Simulation summary

According to PBEsol, the (100) surface of Li2ZrO3 (Cmmm) (8.4 Å film) has a surface energy σ of 0.9 J/m^2.
According to HSE06, the (001) surface plane of RuAsTe (P2$_1$/c, #14) (14.7 Å film) (remark: doubtful: it includes the strain energy of another functional's geometry) has a surface energy σ of 1.2 J/m^2.
According to HSE06, the (110) surface plane of NiNb (P4/mmm, #123) (13.4 Å film) (remark: doubtful: it includes the strain energy of another functional's geometry) has a surface energy σ of 2.4 J/m^2.
According to PBEsol, the (110) surface plane of nickel molybdate (Cmcm, #63) (4.7 Å film) has a surface energy σ of 0.5 J/m^2.
According to HSE06, the (11$\bar{2}$0) surface plane of GaBaGeH (P3m1, #156) (6.5 Å film) has a surface energy σ of 0.7 J/m^2.
At the PBEsol level, the (001) surface plane of CuZr$_2$Ge$_4$ (Cmcm, #63) (5.6 Å film) shows a surface energy σ of 1.7 J/m^2.
At the MACE-MPA-0+D3(BJ) (machine-learned potential) level, the (001) surface plane of AgLaCaTe$_3$ (P2$_1$/m, #11) (9.5 Å film) shows a surface energy σ of 0.4 J/m^2.
At the r2SCAN level, the (001) surface of Nb8Ir (Fmmm) (13.7 Å film) shows a surface energy σ of 2.5 J/m^2.